First-principles data

monoclinic Sc5As2 (C2/c) by r2SCAN meta-GGA -> magnetic moment 0.2 μB per atom
LiRh2Ge (Fm-3m) by r2SCAN meta-GGA -> magnetic moment 0.0 μB per atom
Cu2ZnSiTe4 (I-4) by HSE06 hybrid DFT -> magnetic moment 0.0 μB per atom
La12Ni6Au (Im-3) by r2SCAN meta-GGA -> magnetic moment 0.0 μB per atom
triclinic Mn16PdCr7O32 (P-1) by HSE06 hybrid DFT (remark: the magnetic order is undecided) -> magnetic moment 0.1 μB per atom
tetragonal AgCd2AlS4 (I-42m) by r²SCANh -> magnetic moment 0.0 μB per atom
orthorhombic ordered TlSe0.5S0.5 (Fmmm) by r²SCAN+rVV10 -> magnetic moment 0.0 μB per atom
cadmium silicon phosphide chalcopyrite by r2SCAN meta-GGA -> magnetic moment 0.0 μB per atom
tetragonal CoNiGa2 (P4/mmm) by r2SCAN meta-GGA -> magnetic moment 0.2 μB per atom
monoclinic In5P3Te3 (Cm) by HSE06 hybrid DFT -> magnetic moment 0.0 μB per atom
PdPt2Bi2 (R-3m) by r²SCAN+rVV10 -> magnetic moment 0.0 μB per atom
(NSF3)15(NSeF3) (Cm) by HSE06+D3 -> magnetic moment 0.0 μB per atom
NaMo3S3 (P63/m) by r2SCAN meta-GGA -> magnetic moment 0.0 μB per atom
monoclinic Sc4V23HgGe24 (C2) by r2SCAN meta-GGA -> magnetic moment 0.0 μB per atom
tetragonal Li2CdSiSe4 (I-4) by r²SCAN+rVV10 -> magnetic moment 0.0 μB per atom
CuAu-type In0.5Ga0.5As by HSEsol -> magnetic moment 0.0 μB per atom
trigonal Ba7PbRu16O48 (P-31m) by r2SCAN meta-GGA -> magnetic moment 0.0 μB per atom
rhombohedral SrBiO3 (R3) by r2SCAN meta-GGA -> magnetic moment 0.0 μB per atom
liebenbergite (nickel(II) orthosilicate) by r²SCAN+U+rVV10 -> magnetic moment 0.0 μB per atom
A-site-ordered perovskite calcium copper ruthenate by DFT (PBEsol) -> magnetic moment 0.0 μB per atom
NaCl-type scandium monoxide by r2SCAN meta-GGA -> magnetic moment 0.0 μB per atom
TmHg (Pm-3m) by r2SCAN meta-GGA (remark: 4f moments left out) -> magnetic moment 0.0 μB per atom
tetragonal Fe2Co (I4/mmm) by r2SCAN meta-GGA -> magnetic moment 2.5 μB per atom
Ca3Bi2O (Cmcm) by r2SCAN meta-GGA -> magnetic moment 0.0 μB per atom
In4AsP3 (P-43m) by r²SCAN+rVV10 -> magnetic moment 0.0 μB per atom
spinel zinc gallate by r²SCAN+U+rVV10 -> magnetic moment 0.0 μB per atom
LaCuSe2 (P3m1) by r2SCAN meta-GGA -> magnetic moment 0.0 μB per atom
Rb5TlSe4 (Pmmn) by r²SCAN+rVV10 -> magnetic moment 0.0 μB per atom
MgMnAlO4 (Imma) by r2SCAN meta-GGA -> magnetic moment 0.0 μB per atom
tetragonal ZrSn2O6 (P42/mnm) by r2SCAN meta-GGA -> magnetic moment 0.0 μB per atom
orthorhombic Pr2MnN3 (Immm) by r²SCAN+rVV10 (remark: 4f moments left out) -> magnetic moment 0.0 μB per atom
CoIn16Si15O48 (P312) by HSE06 hybrid DFT (remark: the magnetic order is undecided) -> magnetic moment 0.0 μB per atom